DFT results

formula, space group, method, result, expt.
tetragonal KCuMoS4, No. 82, DFT-r2SCAN, calculated density 3.11 g/cc; energy above the lowest-energy combination of other phases 9 meV per atom; cohesive energy per atom 4.01 eV atom⁻¹, -
trigonal KGdSc4S6, No. 164, DFT-r2SCAN, calculated density 3.92 g/cc; cohesive energy per atom 5.33 eV atom⁻¹; total density of states (TDOS) at E_F 0.43 per eV per atom, -
tetragonal La2Ni2InH5, No. 127, DFT-r2SCAN, calculated density 6.48 g/cc; cohesive energy per atom 3.55 eV atom⁻¹; total density of states (TDOS) at E_F 0.529 per eV per atom, -
monoclinic NiMn2Cr2Se6, No. 12, DFT-r2SCAN, calculated density 5.69 g/cc; energy above the lowest-energy combination of other phases 48 meV per atom; cohesive energy per atom 3.78 eV atom⁻¹, -
orthorhombic Rb3AuSn4, No. 59, DFT-PBE, calculated density 4.70 g/cc; energy above the lowest-energy combination of other phases -64 meV per atom; cohesive energy per atom 2.60 eV atom⁻¹, -
monoclinic BaCuBS3, No. 14, DFT-r2SCAN, calculated density 3.77 g/cc; energy above the lowest-energy combination of other phases 61 meV per atom; cohesive energy per atom 4.60 eV atom⁻¹, -
claudetite II (As2O3), No. 14, r2SCAN+D4, calculated density 3.92 g/cc, density = 4020 kg/m³ (monoclinic (claudetite II))
tetragonal Ta5As4, No. 87, DFT-PBE, calculated density 11.87 g/cc; energy above the lowest-energy combination of other phases -24 meV per atom; cohesive energy per atom 6.36 eV atom⁻¹; total density of states (TDOS) at E_F 0.33 per eV per atom, -
2H-TaSe2, No. 194, r2SCAN+rVV10, calculated density 8.40 g/cc; energy above the lowest-energy combination of other phases -69 meV per atom; cohesive energy per atom 5.48 eV atom⁻¹; total density of states (TDOS) at E_F 0.45 per eV per atom, density = 8.669 g/cm³ (2H)
FeOCl, Pca21, r2SCAN+rVV10, calculated density 2.99 g/cc; energy above the lowest-energy combination of other phases 80 meV per atom; cohesive energy per atom 4.42 eV atom⁻¹, "FeOCl (Pmmn): density = 3.606 g/cm³ (single crystal, X-ray density)"
orthorhombic K2PtAs2, No. 63, DFT-r2SCAN, calculated density 4.99 g/cc; cohesive energy per atom 3.25 eV atom⁻¹, -
orthorhombic Ba2HfOF6, No. 63, DFT-r2SCAN, calculated density 6.35 g/cc; energy above the lowest-energy combination of other phases 274 meV per atom; cohesive energy per atom 5.73 eV atom⁻¹, -
rhombohedral KNa2TlBr4, No. 166, r2SCAN+rVV10, calculated density 4.17 g/cc; energy above the lowest-energy combination of other phases 21 meV per atom; cohesive energy per atom 3.05 eV atom⁻¹, -
orthorhombic Sc3Ti2GeSi2, No. 63, DFT-PBE, calculated density 4.11 g/cc; cohesive energy per atom 5.15 eV atom⁻¹; total density of states (TDOS) at E_F 0.69 per eV per atom, -
monoclinic Rb3Pt2Sc3S10, No. 8, DFT-r2SCAN, calculated density 4.00 g/cc; energy above the lowest-energy combination of other phases 15 meV per atom; cohesive energy per atom 4.54 eV atom⁻¹, -
CsRbTe, F-43m, r2SCAN+rVV10, calculated density 3.50 g/cc; energy above the lowest-energy combination of other phases 47 meV per atom; cohesive energy per atom 2.57 eV atom⁻¹, -
tetragonal Nb5Ge3, No. 140, DFT-r2SCAN, calculated density 8.50 g/cc; energy above the lowest-energy combination of other phases 13 meV per atom; cohesive energy per atom 6.02 eV atom⁻¹; total density of states (TDOS) at E_F 0.45 per eV per atom, "density = 8.55 g/cm³ (W5Si3 type, X-ray density)"
rhombohedral La6Pt3Cd2As7, No. 160, DFT-r2SCAN, calculated density 8.06 g/cc; energy above the lowest-energy combination of other phases 30 meV per atom; cohesive energy per atom 4.86 eV atom⁻¹; total density of states (TDOS) at E_F 0.24 per eV per atom, -
cubic Na3P, No. 225, LAK, calculated density 2.07 g/cc, "Na3P (Na3As type, P63/mmc): density = 1.74 g/cm³ (298 K)"
monoclinic Bi2AlI5, No. 11, r2SCAN+D4, calculated density 5.15 g/cc; energy above the lowest-energy combination of other phases 37 meV per atom, -
orthorhombic MnFe2Co3, No. 65, DFT-r2SCAN, calculated density 8.26 g/cc; energy above the lowest-energy combination of other phases -5 meV per atom; cohesive energy per atom 4.68 eV atom⁻¹; total density of states (TDOS) at E_F 0.17 per eV per atom, -
CsFeSbAs, I4/mmm, r2SCAN+rVV10, calculated density 5.35 g/cc; energy above the lowest-energy combination of other phases 73 meV per atom; cohesive energy per atom 3.22 eV atom⁻¹; total density of states (TDOS) at E_F 0.42 per eV per atom, -
Cs2NiPdCl6, P-6m2, r2SCAN+U, calculated density 4.05 g/cc; energy above the lowest-energy combination of other phases 27 meV per atom, -
tetragonal Eu2Mg, No. 140, DFT-PBE, calculated density 4.89 g/cc; energy above the lowest-energy combination of other phases 57 meV per atom; cohesive energy per atom 1.81 eV atom⁻¹; total density of states (TDOS) at E_F 1.43 per eV per atom, -
BaCa3Se4, P-6m2, DFT-r2SCAN, calculated density 4.17 g/cc; energy above the lowest-energy combination of other phases 76 meV per atom; cohesive energy per atom 4.56 eV atom⁻¹, -
tetragonal ThCoB4, No. 123, DFT-r2SCAN, calculated density 8.79 g/cc; cohesive energy per atom 6.53 eV atom⁻¹; total density of states (TDOS) at E_F 0.309 per eV per atom, -
hexagonal YbMgGe, No. 189, DFT-r2SCAN, calculated density 6.76 g/cc; energy above the lowest-energy combination of other phases -76 meV per atom; cohesive energy per atom 3.21 eV atom⁻¹; total density of states (TDOS) at E_F 0.10 per eV per atom, -
tetragonal Ce3Ga2B12, No. 139, DFT-r2SCAN, calculated density 5.48 g/cc; energy above the lowest-energy combination of other phases 91 meV per atom; cohesive energy per atom 5.93 eV atom⁻¹; total density of states (TDOS) at E_F 0.41 per eV per atom, -
elpasolite Rb2KScF6, No. 225, r2SCAN+rVV10, calculated density 3.41 g/cc; energy above the lowest-energy combination of other phases 11 meV per atom; cohesive energy per atom 4.81 eV atom⁻¹, -
tetragonal CoNiSi4, No. 123, DFT-r2SCAN, calculated density 5.04 g/cc; cohesive energy per atom 5.10 eV atom⁻¹; total density of states (TDOS) at E_F 0.17 per eV per atom, -
rhombohedral Ti2Pt6Al7, No. 148, DFT-r2SCAN, calculated density 9.83 g/cc; energy above the lowest-energy combination of other phases 45 meV per atom; cohesive energy per atom 5.58 eV atom⁻¹; total density of states (TDOS) at E_F 0.30 per eV per atom, -
WO3, I4/mcm, DFT-PBEsol, calculated density 6.93 g/cc, "WO3 (P21/c): density = 7.16 g/cm³ (crystalline, approximate)"